Simulation summary

intermetallic Na2BaSrBi2 [P-4m2]
functional: N12
electron effective mass: 0.11 electron masses

CNbSiZr [P63mc]
functional: HSEsol+SOC
calculated band gap: 0.0 eV